DFT results

Bi4Te5Se (C2/m)
functional: r2SCAN+rVV10
formation energy from the elements: -0.21 eV/atom

CaPbZr2O6 (P1)
functional: DFT-r2SCAN
formation energy from the elements: -3.13 eV/atom

Cu2HgO4 (C2/m)
functional: DFT-r2SCAN
formation energy from the elements: -0.47 eV/atom

GeTe3 (Pmm2)
functional: HSEsol
formation energy from the elements: 0.07 eV/atom